Formula & Space group & Case & Theory & Remark & Highest Γ-point phonon frequency [cm-1] \\
\hline
GeSi2 & P3m1 & -1% uniaxial strain along [0001] & Tersoff (force field) & without LO-TO splitting & 516 \\